[DFT (r2SCAN)] K₃BiO₄ [P2/c, no. 13]: density = 4.69 g/cm³, energy above competing phases = -43 meV/atom, cohesive energy = 3.45 eV/atom
[DFT (r2SCAN)] YVCo3 [Pmmn], no spin: density = 7.29 g/cm³, cohesive energy = 4.49 eV/atom, states at Fermi level = 1.717 per eV per atom
[DFT (r2SCAN)] Fe4N [R-3m]: density = 7.25 g/cm³, energy above competing phases = 226 meV/atom, cohesive energy = 4.54 eV/atom, states at Fermi level = 0.67 per eV per atom; vs lab value: Fe4N (E2_1 cubic, Pm-3m): density 7212 kg/m³
[r²SCAN+U+rVV10] MgCr(CO₃)₂ [P2/c, no. 13]: density = 3.40 g/cm³, energy above competing phases = 83 meV/atom
[HSE06+D3] CBi₂ [P2/m, no. 10]: density = 9.39 g/cm³
[DFT (r2SCAN)] RbInGeCl₆ [Pc, no. 7]: density = 2.89 g/cm³, energy above competing phases = 79 meV/atom, cohesive energy = 3.03 eV/atom
[DFT (r2SCAN)] Ag₃PdGaO₄ [P3̄m1, no. 164]: density = 7.87 g/cm³, energy above competing phases = 56 meV/atom, cohesive energy = 3.76 eV/atom, states at Fermi level = 0.19 per eV per atom
[r²SCAN+rVV10] Ti2CO2 [C2/c]: density = 4.38 g/cm³, energy above competing phases = 295 meV/atom, cohesive energy = 6.81 eV/atom
[r²SCAN+U] Ni₂Ga₂O₅ [Cmcm, no. 63]: density = 6.29 g/cm³, energy above competing phases = 32 meV/atom
[DFT (r2SCAN)] RhHfO₂(BO₃) [P1̄, no. 2]: density = 7.67 g/cm³, energy above competing phases = 135 meV/atom, cohesive energy = 6.41 eV/atom
[DFT (r2SCAN)] La₂Ge₂AsN₅ [P2₁2₁2₁, no. 19], no spin: density = 6.10 g/cm³, cohesive energy = 4.95 eV/atom
[SCAN] RuTcO4 [P-421m]: density = 6.78 g/cm³
[DFT (r2SCAN)] FeSn2Ge [P42/mnm]: density = 7.22 g/cm³, energy above competing phases = 280 meV/atom, cohesive energy = 3.51 eV/atom, states at Fermi level = 0.33 per eV per atom
[DFT (r2SCAN)] pyrochlore Y₂Ru₂O₇: density = 6.25 g/cm³, energy above competing phases = -19 meV/atom, cohesive energy = 6.16 eV/atom
[DFT (r2SCAN)] Ti₃V₂Co₂B₁₂ [Immm, no. 71]: density = 5.33 g/cm³, cohesive energy = 6.46 eV/atom, states at Fermi level = 0.284 per eV per atom
[DFT (r2SCAN)] Sc₂Ti₃N₆ [C2/m, no. 12]: density = 4.37 g/cm³, energy above competing phases = 50 meV/atom, cohesive energy = 6.45 eV/atom